Simulation summary

According to HSE06 on r2SCAN geometries, an O atom (bonded to 1 In, 1 Ga and 1 Zn at 1.80 to 2.25 Å) in amorphous phase of InGaZnO₄ (270 K/ps quench) (non-defective cell, melt-quench realization 4) (remark: such values missed their lab check; a learned potential made the glass; the sign means little, as η is near 1) has a quadrupole coupling C_Q of ¹⁷O of 4.40 MHz.
At the r2SCAN-D4//PBE0-D3(BJ) level, the gas-phase reaction Ni(PMe3)4 → Ni(PMe3)3 + PMe3 (remark: this method missed its lab check) shows a bond dissociation enthalpy at 298 K of 155.7 kJ/mol.
At the ωB97M-V/SMD//B3LYP-D4 level, the aqueous reaction of water with the InN model cluster InCl₂(H₂O)-NH₂ that breaks the In–N bond (3 extra explicit H2O, pure water, hydrolysis reaction) (remark: this method missed its lab check; the metal has fewer neighbors than in many solids, so may react far more easily than its film; the metal may hold too few waters; ωB97M-V's barriers on metals are below measured ones) shows a gas-phase electronic part of the Gibbs energy barrier at 25 °C of 41.8 kJ/mol, a continuum solvation part of the Gibbs energy barrier at 25 °C of 13.9 kJ/mol, a zero-point part of the Gibbs energy barrier at 25 °C of -3.5 kJ/mol, a thermal enthalpy part of the Gibbs energy barrier at 25 °C of -0.6 kJ/mol and an entropic (-TΔS) part of the Gibbs energy barrier at 25 °C of 1.3 kJ/mol.
According to DFT-r2SCAN, a Zn atom (bonded to 4 O and 1 H; to 4 O without the defect; 1.68 Å from the defect) at interstitial H (charge -1; as H on metal; nearest metals Zn at 1.7 Å, Zn at 1.7 Å, Ga at 2.5 Å, Zn at 3.0 Å and Ga at 3.2 Å) in amorphous In-Ga-Zn oxide (In:Ga:Zn = 1:1:2) (remark: such values missed their lab check; a learned potential made the glass; usually not the lowest form at this charge) has a quadrupole coupling C_Q of ⁶⁷Zn of 23.1 MHz and a field-gradient asymmetry η of 0.28.
According to PBE0-D3(BJ)/SMD//B3LYP-D4 with 12 explicit outer waters, the aqueous half-reaction [RuO2F(OH)(H2O)] + H2O + 2 H⁺ + 2 e⁻ ⇌ [RuF(OH)3(H2O)2] (remark: the method's mean absolute error on like measurements is 0.19 V) has a standard reduction potential vs SHE of 1.22 V.
At the r2SCAN+rVV10 level, a 4-atom Mo cluster on bare RuAl(110) (unreacted with the surface) (remark: this method missed its lab check; the slab's magnetism may be an artefact) shows an energy of the heaped or upright form less the flat-lying form of 1.84 eV.
At the r2SCAN with HSE06 band edges level, the point defect Sn_Zn in zinc-blende ZnSe (F4̄3m, #216) shows a zero phonon line (electron capture at charge +2) of 1.33 eV, a relaxation energy (electron capture at charge +2) of 0.56 eV, a mean phonon energy (electron capture at charge +2) of 24 meV, a lower bound on the Huang Rhys factor (electron capture at charge +2) of 23.1, a classical barrier to nonradiative capture (electron capture at charge +2) of 0.26 eV and an emission width at 300 K (electron capture at charge +2) of 0.42 eV.
At the r2SCAN ΔSCF level, an O atom (of a hydroxyl; neighbours Ga at 1.91 Å (which has 5 O), In at 2.24 Å (6 O); H at 0.967 Å; 0.97 Å from the defect) at an O vacancy holding two H (charge +2; as one H on metal and a hydroxyl; the missing O was bonded to 2 In and 1 Zn; nearest metals In at 1.9 Å, Zn at 2.3 Å, In at 2.6 Å, Ga at 2.9 Å and Ga at 3.3 Å) in a-In–Ga–Zn–O with cation ratio In:Ga:Zn = 3:2:1 (remark: a learned potential made the glass; without the cell's charged background, about 0.2 eV higher per unit of positive charge) shows a core-level O 1s binding-energy shift (relative to its element's mean in the defect-free film) of 1.97 eV.
At the DFT-PBEsol level, the band of the rock of AsH2 bonded to Si (one mode per cell) at the reacting site after the step AsH3(g) → AsH2* + H* (at the two atoms of one dimer (bare Si and bare Si)) on clean Si0.5Ge0.5(001)-2×1 (A_cell = 2.5 nm²) (remark: not checked against measurements; the product may have lower forms) shows an infrared intensity (per cell, field normal to the surface) of 2.7 km/mol.
At the r2SCAN-D4/SMD//B3LYP-D4 level, the aqueous cleavage of the Si-N bond of Si(OH)-NH at a corner of the cage Si4(NH)6, whose other corners bear H (a cluster model of silicon nitride) by water (3 further explicit waters, in pure water, direct path with no adduct) (remark: this method missed its lab check) shows a Gibbs energy of the reactant complex relative to the separated reactants (25 °C) of -2.4 kJ/mol, a Gibbs energy of the transition state relative to the separated reactants (Si-O forms and Si-N breaks, 25 °C) of 46.2 kJ/mol and a Gibbs energy of the product complex relative to the separated reactants (25 °C) of -99.1 kJ/mol.
According to harmonic transition-state theory on RPBE//rev-vdW-DF2, the reaction Rh(acac)(cod)* → Rh(cod)* + acac* on Rh(111) precovered with 5.1 H per nm² (1.57 nm² cell, acac: acetylacetonate, cod: 1,5-cyclooctadiene) (remark: DFT didn't follow the whole path; an earlier saddle may be higher; may be too fast, as any rise to the separated fragments isn't counted; the reactant is unbound in this method, so this means little) has a log10 of the forward rate constant in s⁻¹ (200 °C) of 11.2, a log10 of the forward rate constant in s⁻¹ (300 °C) of 11.7 and a log10 of the forward rate constant in s⁻¹ (400 °C) of 12.0.
According to PBE0-D3(BJ)//ωB97X-D3(BJ), the gas-phase dissociative electron attachment e⁻ + GaEtCl → GaCl⁻ + C2H5 (remark: not checked against measurements) has a thermochemical threshold energy at 0 K of 0.45 eV.